## Fe13 Ge3 (Pm-3m, #221), Ge-site Bi (Bi_Ge), 1/6 substitution
r2SCAN+rVV10 results
substitution energy: 2.36 eV

## 1T-NbS₂ (P-3m1, #164), S-site N (N_S), 1/18 substitution
r2SCAN+rVV10 results
remark: doubtful: it includes the strain energy of another functional's geometry
substitution energy: 0.81 eV